First-principles data

compound & space group & method & remark & result \\
\hline
film of P (010) on hexagonal GaN (11-20) & - & r²SCAN+rVV10 & - & interface separation energy 0.483 J/m²; minimum atom–atom distance between film and substrate 1.76 Å; interface dipole potential 0.0198 eV \\
Fm-3m Al(100) on P-43m Cu3VSe4(100) & - & r²SCAN+rVV10 with HSE06 band edges & this method failed a lab check: a barrier's change between two metals on one substrate & Schottky barrier Φ_n 0.522 eV; Schottky barrier Φ_p 1.18 eV \\
Bi4Se3S3(11-20) slab & R3m, #160 & r²SCAN+D4 & - & surface energy σ 0.53 J/m² \\
film of Ti3B4 (001) on Li2Te (110), lattice match 2 & - & r²SCAN+rVV10 & - & minimum atom–atom distance between film and substrate 2.82 Å; interface dipole potential 0.883 eV \\